## β-Si3N4(0001) with 6.0 NH2 and 6.0 NH per nm², reaction N-H* + Ga(NMe2)3 → N-Ga(NMe2)2* + HNMe2 (first ligand exchange), 1.50 nm² cell
rev-vdW-DF2//r²SCAN+rVV10 results
remark: not checked against measurements
adsorption energy before reaction (negative if bound): -0.99 eV
reaction energy (from the separated reactants to the separated products): -0.37 eV
reaction energy (from the separated reactants to the separated products, at the best site found): -0.66 eV
reaction energy (from the separated reactants to the adsorbed products, before desorption): -1.41 eV
desorption energy of the gaseous product: 1.05 eV